dissociative attachment of a free electron to IrF2Cl (gas phase, products IrFCl⁻ and F) | ωB97M-V//ωB97X-D3(BJ) (remark: not checked against measurements) | 0 K thermochemical limit for the reaction: 0.49 eV
O-deficient site (V_O) with 2 H added, close to the a-Al2O3/a-SiO2 interface, 1.2 Å into the amorphous Al2O3 from interface 1 | r2SCAN meta-GGA (remark: one site in one model; this method missed its lab check) | length of the O-H bond, charge +2: 1.031 Å | ω_e of the O-H stretch, charge state +2: 2472 cm-1 | harmonic ν̃(O–D) for defect charge +2: 1800 cm-1 | anharmonic O-deuterium stretching vibrational frequency in the +2 charge state: 1450 cm-1
Ir(C2H5)(CO)3* dissociation into Ir(CO)3* and C2H5* on Ir(111) | rev-vdW-DF2 (remark: the barrier may be far too high, as the path may not begin at the reactant's lowest pose) | stretched Ir-C bond length in the TS geometry (bond breaking): 2.57 Å | abs(ν_imag) at the TS, rigid slab: 391 cm-1 | Q_ads^TS (Bader, net): -0.29 e | ZPE correction to E_a,fwd: -0.11 eV
loss of one H atom from adsorbed CHNH2 to the Mo(111) surface, leaving CNH2* and H* | r²SCAN+rVV10//rev-vdW-DF2 (remark: not checked against measurements) | reaction energy with each species adsorbed separately: -0.74 eV
OH-terminated α-cristobalite SiO2(101) with 4.9 single Si-OH groups per nm², band of the Mo-N stretch of N bonded to C and Mo (mixed with the rock of CH3 bonded to C; C-N stretch of N bonded to C and Mo; one mode per cell) at the reacting site after the step O-H* + Mo(NtBu)2(NMe2)2 → O-Mo(NtBu)2(NMe2)* + HNMe2, 1.6 nm² cell | r²SCAN+rVV10 (remark: not checked against measurements; the product may have lower forms) | integrated IR absorption intensity per cell, polarised along the surface normal: 4.7 km/mol
(110) facet of RhAl, Al/Rh-terminated, with adsorbed CH3C, 1.01 nm² cell | optB88-vdW//rev-vdW-DF2 (remark: not checked against measurements; at best metastable in rev-vdW-DF2; a forced packing, past saturation) | E_form per adsorbate (mean, 11.9 nm⁻², reference states CH4(g), H2(g)): 3.33 eV
bilayer of MoSSe (S-Mo-Se from the bottom) on MoSSe (Se-Mo-S from the bottom) in AbA BaB stacking, sites lettered from the bottom, anions in capitals | r²SCAN+rVV10 (remark: not checked against measurements) | vertical distance between the nearest atomic planes of adjacent layers: 3.108 Å | rigid-layer shear (C) mode frequency: 18.0 cm-1 | interlayer breathing frequency ω_LB in the rigid-layer model: 33.6 cm-1
clean α-Al2O3(0001), surface Al atom (bonded to 6 O; 0.7 Å below the adsorbate-free surface's top heavy atom) beside reacted SiMeCl3 (split into CH3Cl2Si (on Al and O) and Cl (on Al)), coverage 0.73 per nm² | r²SCAN on r²SCAN+rVV10 geometries (remark: other products may be lower) | Bader effective charge of aluminum in the ground state: 2.49 e | Bader charge of Al with the core hole (hole charge included): 2.92 e
elementary step C2H4* → 2CH2* on the Ru(0001) surface | r²SCAN+rVV10//rev-vdW-DF2 (remark: not checked against measurements) | reaction energy with each species adsorbed separately: -0.16 eV
adsorbate-free CoSi2(111) cut to expose an intact Si-Co-Si sandwich layer, Si atom (in C2H6ClSi; bonded to 2 C and Cl, and to Co of the surface) of reacted SiMe2Cl2 (split into C2H6ClSi (on Co) and Cl (on Co and Si)), coverage 0.91 per nm² | PBEsol ΔSCF on r²SCAN+rVV10 geometries (remark: its lab check passed, but had no case like this; other products may be lower) | Si 2p3/2 BE (vs. E_F, one-point calibration to experiment): 100.03 eV | XPS chemical shift of Si 2p3/2 from the substrate component: 0.46 eV
bare W(100) surface, one impact of a neutral 15 eV He atom, incident along the normal, on a line that passes 0.19 Å from W 1.5 Å below the top and 0.21 Å from W 4.7 Å below the top, slab at 0 K, depths below the host's highest atom, negative above it | r²SCAN molecular dynamics (remark: one trajectory, not a mean) | depth of the impinging particle after 14.7 fs of simulation time: 0.41 Å | depth of the impinging particle after 18.3 fs of simulation time: -0.10 Å | depth of the impinging particle after 23.8 fs of simulation time: -1.23 Å | depth of the impinging particle after 26.4 fs of simulation time: -1.80 Å | depth of the impinging particle after 28.9 fs of simulation time: -2.38 Å | depth of the impinging particle after 33.9 fs of simulation time: -3.53 Å
CH3CH2CH* → CH3CH2C* + H* on the Si-terminated NiSi2(111) surface | harmonic transition-state theory on r²SCAN+rVV10//rev-vdW-DF2 (remark: the same calculation in rev-vdW-DF2 missed its lab check on barriers) | log10 of the forward rate constant in s⁻¹ at 200 °C: -2.7 | log10 of the forward rate constant in s⁻¹ at 300 °C: 0.1 | log10 of the forward rate constant in s⁻¹ at 400 °C: 2.1 | log₁₀(k_−1/s⁻¹), reverse step, per site with θ = 1 for each reacting adsorbate, T = 300 °C: 4.7
magnesium- and titanium-codoped wurtzite AlN, with 16.7% and 16.7% of cation sites occupied, respectively, (0001) film at -3% biaxial strain, one quasi-random Al32Mg8Ti8N48 cell | DFT (PBEsol) (remark: the same calculation in r2SCAN+rVV10 missed its lab check) | high-frequency dielectric constant perpendicular to the c axis: 5.39 | ε_zz^∞ (z ∥ c): 5.73
missing O atom near the interface of amorphous Hf0.5Zr0.5O2 with amorphous SiO2, 2.7 Å into the amorphous Hf0.5Zr0.5O2 from interface 1, at a site bonded to 2 Hf + 1 Zr | HSE06 hybrid DFT (remark: one site in one model; a metastable level; the glass itself may hold the carrier; includes a wider rearrangement of the stack; not converged with the cell's size; this method missed its lab check) | (+1/0) charge transition level above the VBM of amorphous Hf0.5Zr0.5O2: 4.32 eV | thermodynamic transition level (+1/0), energy below the conduction band minimum of amorphous Hf0.5Zr0.5O2: 0.99 eV | (+1/0) charge transition level above the VBM of amorphous SiO2: 5.06 eV | thermodynamic transition level (+1/0), energy below the conduction band minimum of amorphous SiO2: 2.42 eV
wz-Al0.67Sc0.33N with a cation-site Y concentration of 16.7%, (0001) film at -3% biaxial strain, one quasi-random Al24Sc16Y8N48 cell, single domain | DFT-LDA (remark: not checked against measurements) | elastic tensor component C11: 260 GPa | elastic tensor component C12: 161 GPa | elastic tensor component C13: 140 GPa | elastic tensor component C33: 200 GPa | elastic tensor component C44: 71 GPa
Hf0.5Zr0.5O2 with the monoclinic P21/c structure and dual cation substitution by Sc (6.25%) and Ta (6.25%), stress-free, one quasi-random Hf14Zr14Sc2Ta2O64 cell | DFT-LDA (remark: not checked against measurements) | shortest axis of the pseudocubic unit cell: 5.054 Å | intermediate axis length of the pseudocubic unit cell: 5.148 Å | long-axis lattice parameter of the pseudocubic cell: 5.215 Å
H-covered Si(110), reaction CH3(g) + H* → CH4(g) (abstraction by a radical) at a surface Si atom, 1.25 nm² cell | HSE06-D3(BJ)//r²SCAN+rVV10 (remark: its k-points omit Γ, so the gap may be too wide) | theoretical initial band gap E_g of the thin slab with its surface states: 2.51 eV | E_HOMO − E_vac of the slab before the reaction step: -5.53 eV | vacuum-aligned lowest empty level of the slab before the surface reaction: -3.03 eV | theoretical gap between the highest occupied and lowest unoccupied levels of the thin slab at the transition state (surface states included): 2.44 eV | theoretical E_LUMO − E_HOMO of the thin slab after the step (surface states counted, any volatile product removed): 1.57 eV | top of the slab's occupied states referenced to vacuum after the step once any gaseous product has left: -5.27 eV
hydroxylated rutile SnO2(110) with 4.7 terminal and 4.7 bridging OH groups per nm², reaction O-H* + SnI4 → O-SnI3* + HI (first ligand exchange), 1.29 nm² cell | rev-vdW-DF2//r²SCAN+rVV10 (remark: not checked against measurements; sensitive to the slab's thickness) | adsorption energy of the reactant before it reacts (negative values mean binding): -0.54 eV
wz-ZnO with a cation-site Mg concentration of 50%, (0001) film at +3% biaxial strain, one quasi-random Zn24Mg24O48 cell | DFT-LDA (remark: the same calculation in r2SCAN+rVV10 missed its lab check) | high-frequency dielectric constant perpendicular to the c axis: 3.72 | ε_zz^∞ (z ∥ c): 3.82
gas-phase conversion of Si(OCH3)4 to CH3OSi(OCH3)(SiH3)OCH3 via silylation by SiH4 with release of CH3OH | ωB97M-V//ωB97X-D3(BJ) (remark: not checked against measurements) | activation enthalpy ΔH‡ at 298 K for the singlet pathway from isolated reactants: 254.5 kJ/mol
β-Ga2O3 in No. 12, In substitutional on Ga, octahedral Ga site, neutral | DFT (PBEsol) | shortest In–O interatomic distance: 2.08 Å | k_stretch(In–O) for the nearest O: 8.7 eV/Å² | 2nd to 3rd shortest In–O interatomic distance: 2.10 Å | radial force constant k_r between In and each of the 2nd to 3rd closest neighbouring O atoms: 8.2 eV/Å² | separation between indium and its 4th closest neighboring oxygen atom: 2.16 Å | spring constant along the line from indium to the 4th closest oxygen atom: 5.6 eV/Å²
SiHBr2* → SiBr2* + H* on the Si-terminated TaSi2(10-12) surface | r²SCAN+rVV10//rev-vdW-DF2 (remark: the same calculation in rev-vdW-DF2 missed its lab check) | E_a from the adsorbed reactant: 0.24 eV
aqueous-phase Si–O bond scission in the SiO2 cluster model Si(OSiH3)(OH)2-OSiH3 by HF in the presence of acetic acid, 3 further explicit waters, etchant at 1 mol/L, its parts already together, associative path | LC-ωPBE-D3(BJ)/SMD//B3LYP-D4 (remark: this method missed its lab check) | G(reactant complex) − G(separated reactants) at 25 °C: 17.4 kJ/mol | ΔG‡(TS1) vs. separated reactants (Si–F formation, 25 °C): 58.1 kJ/mol | Gibbs free energy of the first intermediate (adduct) relative to the separated reactants at 25 °C: 39.4 kJ/mol | ΔG(separated reactants → adduct Int2) at 25 °C: 38.5 kJ/mol | G(product complex) − G(separated reactants) at 25 °C: 18.7 kJ/mol
the aqueous equilibrium [NbO(OH)4(H2O)]⁻ + C6H6O2 ⇌ [NbO(C6H4O2)(OH)2(H2O)]⁻ + 2 H2O, ligand, in any protonation state: catecholate | ωB97M-V/SMD//B3LYP-D4 with no outer waters (remark: not checked against measurements, and ωB97M-V/SMD's mean absolute error on binding constants is 8.1 log units) | log10(K_eq) at T = 25 °C: 9.6 | standard Gibbs energy of reaction (Δ_rG°) at 25 °C: -54.5 kJ/mol